Formula	Symmetry	Case	Theory	Remark	Bulk modulus [GPa]	measured
KBa4Bi3O (potassium barium bismuth oxide)	I4/mcm	at the lattice parameters of KBa4Sb3O	PBE	-	29	-
MgCu2SnTe4	I-4	-	PET-MAD-S 1.6 (machine-learned potential)	-	45	-
palladous bromide	R-3m	-	LDA	doubtful: the cell is unstable against strain in DFT	50	-
platinum	-	-	PBEsol	-	290	bulk modulus 276 GPa (fcc, 298 K, annealed)
Cd4SnGeSi2N8	P1	-	PET-OMAD-S (machine-learned potential)	-	155	-
NbWTi2O8 (niobium tungsten titanium oxide)	Cm	-	PET-MAD-S 1.6 (machine-learned potential)	-	171	-
ScAlS2Se	P2/m	-	PET-OMat-S (machine-learned potential)	-	54	-
HfTi2TaO8 (hafnium titanium tantalum oxide)	Pm	-	MACE-MPA-0 (machine-learned potential)	-	173	-